First-principles data

With DFT (r2SCAN), we obtain for SrMgAu₂Si₂ (space group P-3m1) an Au-site V_zz of 29.6 ×10²¹ V/m², a η_Q(Au) of 0.00, a magnitude of the Au quadrupole coupling constant of 392 MHz and a maximum gold nuclear quadrupole resonance (NQR) frequency of 196 MHz. With DFT (r2SCAN), we obtain for CaPt2Sn (space group P63/mmc) a Pt-site V_zz of -6.34 ×10²¹ V/m² and a η_Q(Pt) of 0.00.